DFT results

According to r²SCAN+rVV10, the (01-12) surface of FeZr6Br12 in R-3 has a workfunction of 3.57 eV.

At the r2SCAN level, the (0 1 0) orthorhombic Pa₄N₅Te₃ surface in Cmcm, #63 shows a workfunction of 5.91 eV.

At the r²SCAN+rVV10 level, the (0 0 1) monoclinic Sc₆GeS₃ surface in P2₁/m, #11 shows a workfunction of 3.39 eV.

At the r2SCAN level, the (1 1 1) cubic Ni₃AuN surface in Pm-3m, #221 shows a workfunction of 5.33 eV.

At the r2SCAN level, the (1 1 2) tetragonal YPt₅Si surface in P4/mmm, #123 shows a workfunction of 4.81 eV.

According to LDA, the (1 1 1) C54 titanium digermanide surface in Fddd, #70 has a workfunction of 4.59 eV.

At the r²SCAN+rVV10 level, the (1 1 6) tetragonal VGaAl₂ surface in I4/mmm, #139 shows a workfunction of 4.45 eV.

At the r2SCAN level, the (2 1 1) tetragonal Tm₂InSi₂ surface in P4/mbm, #127 shows a workfunction of 3.98 eV.

According to r²SCAN+rVV10, the (1 1 0) cubic PtZnGe surface in F-43m, #216 has a workfunction of 4.68 eV.

According to r2SCAN, the (111) surface of FeNiP in P4/nmm has a workfunction of 4.79 eV.

At the PBEsol level, the (1 0 0) cubic PdSn₂ surface in Fm-3m, #225 shows a workfunction of 4.48 eV.

At the r²SCAN+rVV10 level, the (0001) surface of Ba5Bi3 in P63/mcm shows a workfunction of 1.65 eV.

According to r2SCAN, the (1 -2 0) triclinic Ni₄Pt₇ surface in P-1, #2 has a workfunction of 5.30 eV.

At the r²SCAN+rVV10 level, the (1 0 0) tetragonal LiPd₂Al surface in I4/mmm, #139 shows a workfunction of 4.21 eV.

According to r2SCAN, the (2 1 0) tetragonal Li₄YbMg₄ surface in I4/mmm, #139 has a workfunction of 3.02 eV.

According to PBEsol, the (30-31) hexagonal NbPd₃ surface in P6₃/mmc, #194 has a workfunction of 4.90 eV.

At the r2SCAN level, the (1 1 0) cubic HfGe₅₃ surface in F-43m, #216 shows a workfunction of 4.88 eV.

According to r2SCAN, the (21-30) ω-hafnium surface has a workfunction of 3.94 eV. Experimentally, Hf (hcp, P63/mmc) has a work function of 3.9 eV (photoemission).

According to r²SCAN+rVV10, the (0001) rhombohedral Si₃Te₄ surface in R-3m, #166 has a workfunction of 4.59 eV.

At the r2SCAN level, the (3 3 1) cubic Co₂Pt₆B surface in Fm-3m, #225 shows a workfunction of 5.11 eV.

At the r²SCAN+rVV10 level, the (5 1 -1) monoclinic Ba₈Ga₃ surface in C2/m, #12 shows a workfunction of 2.58 eV.

At the r²SCAN+rVV10 level, the (110) surface of Heusler Ru2TaGa in Fm-3m shows a workfunction of 4.65 eV.

According to r2SCAN, the (3 1 2) tetragonal ordered Mg₀.₂Zn₀.₈MoGa₂ surface in I4/m, #87 has a workfunction of 4.28 eV.

At the r2SCAN level, the (1 0 1) tetragonal FeAu surface in P4/nmm, #129 shows a workfunction of 4.30 eV.